First-principles data

Crystal, Case, Theory, Length of the shortest B–N bond at the defect center [Å]
aluminium nitride, "defect pair of zirconium replacing aluminum and boron replacing aluminum, charge -1, Cs symmetry", HSE06 at r²SCAN's lattice, 1.444